When Sn2GePb5 (No. 6) ((001) in-plane biaxial strain of +3%) is calculated with r2SCAN (remark: without LO-TO splitting), the maximum zone-center phonon frequency (no LO-TO splitting) is 166 cm⁻¹.